Simulation summary

crystal; space group; system; functional; calculated band gap [eV]
GdPdAl; -; thin film exposing the (10-10) face, ~12 Å thick, outermost Gd replaced by Y; r2SCAN meta-GGA; 0.00
rhombohedral ordered Mg0.5Cd0.5Te(11-20) surface; R3m, rhombohedral; film 6.9 angstroms in thickness; HSE12; 2.96